DFT results

* nitrogen dangling bond with two Si neighbours and one Ga neighbour plus an added F atom, near the interface of Si$_{3}$N$_{4}$ grown on the polar faces of Al$_{0.25}$Ga$_{0.75}$N, interface 1, a-Si$_{3}$N$_{4}$ on the metal face of Al$_{0.25}$Ga$_{0.75}$N(0001), 1.3 Å into the Si$_{3}$N$_{4}$: HISS (remark: one site in one model; a lower structure may be missing; the passivant also bonds to other atoms; the passivant doesn't stay bonded at the defect; the defect moves or rebonds away from this site; the same calculation in HSE06 missed its lab check) (0/-1) charge transition level above the VBM of Al$_{0.25}$Ga$_{0.75}$N 1.11 eV
* V_Al near the interfaces of SiO$_{2}$ on polar-terminated Al$_{0.25}$Ga$_{0.75}$N, 5.8 Å into the Al$_{0.25}$Ga$_{0.75}$N from interface 1, the metal face, (0001), of Al$_{0.25}$Ga$_{0.75}$N against SiO$_{2}$, site bonded to 4 N: TASK (remark: one site in one model; the same calculation in HSE06 missed its lab check) (0/-1) charge transition level above the VBM of Al$_{0.25}$Ga$_{0.75}$N 1.07 eV
* V_Al defect in the interface region of Al$_{2}$O$_{3}$ on Al$_{0.25}$Ga$_{0.75}$N(0001), 4.1-Å depth in Al$_{0.25}$Ga$_{0.75}$N relative to interface 2, (000$\bar{1}$) (N-polar) Al$_{0.25}$Ga$_{0.75}$N face adjoining Al$_{2}$O$_{3}$, bonded to 4 N atoms: DFT-r2SCAN (remark: one site in one model; the same calculation in HSE06 missed its lab check) (0/-1) charge transition level above the VBM of Al$_{0.25}$Ga$_{0.75}$N 1.04 eV, (-1/-2) charge transition level above the VBM of Al$_{0.25}$Ga$_{0.75}$N 1.51 eV, (-2/-3) charge transition level above the VBM of Al$_{0.25}$Ga$_{0.75}$N 1.94 eV